tantalum disulfide, isolated sheet, untwisted bilayer, S over a subsurface S site of the other layer / r²SCAN+D3(BJ) / average DOS within approximately ±0.2 eV of the Fermi level 0.509 states/eV per atom / bilayer E_bind per unit area 0.445 J/m^2